First-principles data

formula & symmetry & case & theory & remark & principal component of A(¹⁷O) with the smallest absolute value [MHz] & intermediate-magnitude principal value of the ¹⁷O hyperfine tensor [MHz] & largest-magnitude principal value of the ¹⁷O hyperfine tensor [MHz] & core-polarization contribution to the ¹⁷O isotropic hyperfine coupling constant [MHz] \\
\hline
m-hafnium oxide & - & La_Hf-Li_i, charge +1, spin 1/2, about C1 symmetry, nucleus: O with 1 Li at 2.02 Å, 2 Hf at 2.03 to 2.11 Å, 1 O at 2.13 Å and 1 La at 2.45 Å, 2.13 Å from the atom with the most spin & HSE & - & 3.73 & 4.99 & -180 & 52.6 \\
θ-alumina & C2/m & Mg_Al center, charge +1, spin 1, on the Al site with 6 O at a mean 1.93 Å, about Cs symmetry, nucleus: O with 2 Al at 1.73 Å and 1 Mg at 1.94 Å, 2.82 Å from the atom with the most spin & HSE & - & 0.51 & -2.09 & -11.0 & 3.68 \\
beta-gallium oxide & - & Mg_Ga-Si_Ga, charge +1, spin 1/2, on the Ga site with 4 O at a mean 1.84 Å and the Ga site with 6 O at a mean 2.00 Å, about C1 symmetry, nucleus: O with 2 Ga at 1.92 to 2.09 Å and 1 Mg at 2.14 Å, with the most spin & HSE & - & 76.7 & 79.1 & -311 & 110 \\
cubic Y2O3 & Ia-3 & Cu on Y's site, charge +2, spin 1, on the Y site with 6 O at a mean 2.28 Å, about C1 symmetry, nucleus: O with 3 Y at 2.30 to 2.36 Å, with the most spin, mean of 2 alike & HSE & a lower, rearranged state exists & 40.5 & 42.0 & -148 & 53.8 \\
ordered Hf0.5Zr0.5O2 & Pc & W_Hf-H_i, polar orthorhombic phase, Hf and Zr in alternate (001) planes, charge -1, spin 1, about C1 symmetry, nucleus: O with 1 W at 2.10 Å, 1 Hf at 2.14 Å and 1 Zr at 2.14 Å, 2.1 Å from the atom with the most spin & HSE & - & 1.63 & 3.83 & -6.04 & 1.72 \\